Calculated properties

At the DFT-r2SCAN level, Sc$_4$SnO$_8$ in #12 shows a calculated band gap E$_g$ of 4.41 eV.
According to DFT-r2SCAN, Cs$_3$Rb$_2$CuSb$_2$ in #166 (shear strain of +1.5% between the [0001] and [11-20] directions) has a strain energy of 0.134 meV/atom and a shear stress of 0.065 GPa.
According to HISS, GaSbNP in P3m1 has a softest optical mode frequency at q = 0 (negative if unstable) of 42.64 cm⁻¹.
According to MACE-MPA-0+D3(BJ) (machine-learned potential), Hf$_2$PtS$_4$Se$_2$ in #156 has a C$_{44}$ of 12.51 GPa and a Poisson's ratio from the Hill-averaged bulk and shear moduli of 0.233.
According to DFT-HSE06, Ca2Rh3Pd in R-3m (remark: without LO-TO splitting) has a highest-frequency Γ mode without LO–TO splitting of 257 cm⁻¹.
According to vdW-DF3-opt2, Hf$_4$ZnSnO$_2$ in #187 has a volume per atom of 15.8 Å^3/atom.
According to optB88-vdW, NiC$_2$N$_2$SeS in #8 has a hole effective mass (harmonic mean over directions) of 0.738 m_e and a highest spin moment of any atom of 1.282 μB.
According to MEAM (force field), CoPd3 in P4/mmm (+1% biaxial strain in the (001) plane) has a softest optical mode frequency at q = 0 (negative if unstable) of 108.9 cm⁻¹.
At the DFT-PBEsol level, CaMgAu2In2 in P-3m1 shows a compression modulus of 59 GPa.
According to PBEsol+DMFT, ScZrRhCu in F-43m has a highest long-lived on-site d-electron moment in the paramagnetic (PM) phase of 0.035 μB, a largest instantaneous d-shell moment m$_{inst}$ of 1.218 μB and an effective mass enhancement of 1.019.
At the DFT-r2SCAN level, Cs2GeCl4Br2 in I4/mmm shows a volume per atom of 32.3 Å^3/atom.
According to DFT-PBEsol, CoNiGe$_4$ in #166 (7.5 GPa) has a volume per atom of 14.1 Å^3/atom.